DFT results

Crystal	Space group	Case	Functional	Remark	Result
Ta3Cr5N4 (tantalum chromium nitride)	P4mm	-	PBEsol+DMFT	-	largest paramagnetic-state d-shell local moment at long times 2.353 μ_B; maximum instantaneous local moment of a d shell 2.845 μ_B
intermetallic Pt2NiCu5	Pmmm	Cu_Pt^0, pure-element reservoirs, 32-atom supercell	r²SCAN+SOC	doubtful: it includes the strain energy of another functional's geometry	energy of formation 0.49 eV
intermetallic Ir2ZnAl	Fm-3m	(110) slab, 8.5-Å-thick slab	PBEsol	-	N(E) within ~0.2 eV of EF 0.582 states/eV per atom
Sc5RbTe2Se6	Cm	-	PBEsol	-	E_f -1.58 eV atom⁻¹